Calculated properties

amorphous HfO2 surface with an OH density of 6.7 nm⁻², reaction Hf(NMe2)4 → HfC8H24N4(H)* (in which the surface's O-H bond parts, with what it took from the surface in brackets; Hf(NMe2)4 = tetrakis(dimethylamido)hafnium) at a full inhibitor layer of bis(dimethylamino)dimethylsilane (bound by SiMe2(NMe2)2 + H* → SiC4H12N* + C2H7N; 1.7 per nm²), less one molecule per cell,, surface cell area 1.19 nm² by r2SCAN+rVV10 (remark: not checked against measurements; one patch of a glass that a learned potential made; other bonds change too) → transition-state energy relative to the separated reactants -1.51 eV, inhibitor-induced shift in transition-state energy (inhibited minus uninhibited surface, each at its best site) 0.94 eV, reaction energy before product desorption, relative to the separated reactants -3.18 eV
bare W(110), reaction Mo(CO)6 → Mo(CO)5* + CO* at a full inhibitor layer of ethanethiol (bound by EtSH → C2H5S* + ½ H2; 6.1 per nm²), 1.48 nm² cell by rev-vdW-DF2//r2SCAN+rVV10 (remark: not checked against measurements; the inhibitors move aside, over an unknown barrier) → transition-state energy relative to the separated reactants 2.45 eV, Ea from the adsorbed state 2.71 eV, inhibitor-induced shift in transition-state energy (inhibited minus uninhibited surface, each at its best site) 7.29 eV, reaction energy before product desorption, relative to the separated reactants 0.29 eV